{"formula": "monoclinic HfO₂", "sg": "P2₁/c", "case": "W_Hf-Ca_Hf complex, charge -1, spin 1/2, about C1 symmetry, nucleus: Hf with 7 O at 2.03 to 2.33 Å, 3.4 Å from the atom with the most spin", "xc": "HSE06", "spin density integrated over the atom's Voronoi cell [electrons]": 0.008, "d contribution to the site's PAW-sphere spin magnetisation [electrons]": 0.007}
{"formula": "4H-SiC", "case": "Cl_C-Al_Si complex, 4H polytype, charge -1, spin 1/2, on the hexagonal site of C and the quasi-cubic site of Si, about C1 symmetry, nucleus: Si with 4 C at 1.88 to 1.90 Å and 1 Si at 2.63 Å, 2.63 Å from the atom with the most spin", "xc": "PBEsol on HSE06 geometries", "spin density integrated over the atom's Voronoi cell [electrons]": 0.052}